[r²SCAN ΔSCF on HSE06 geometries] Al2O3 on As-terminated In0.5Ga0.5As(001), As atom (bonded to 1 H at 1.51 Å, 1 As at 2.44 Å, 1 Ga at 2.50 Å and 1 In at 2.71 Å; bonded to the added H; 1.4 Å into the In0.5Ga0.5As from the interface) at a regular As-As bond with added 2 H (charge +2; 1.1 Å into the In0.5Ga0.5As from the interface) in a stack (remark: atoms' shifts narrowly missed their lab check; one small model of the interface; the alloy is an ordered stand-in; atoms move off their sites): core-level As 3d binding-energy shift (relative to the mean line inside the In0.5Ga0.5As without the defect) = 1.70 eV